DFT results

monoclinic Ga2In2Se3Te (Pm, monoclinic), freestanding sheet, 2 layers; PBE+D3(BJ) (remark: doubtful); conduction band minimum below the vacuum level 4.22 eV
trigonal Na3KTe2O6 (P-3, trigonal); DFT (LDA) (remark: doubtful: it includes the strain energy of another functional's geometry); ΔE_mix vs. P-3 K2TeO3 and P-3 Na2TeO3 17.91 meV per atom
orthorhombic NiCoFe2 (Imm2, orthorhombic); DFT (LDA); calculated band-gap energy 0.00 eV
tetragonal Ta2HfC3 (I4/mmm, tetragonal); PET-OMAD-S (machine-learned potential); elastic constant C44 119.9 GPa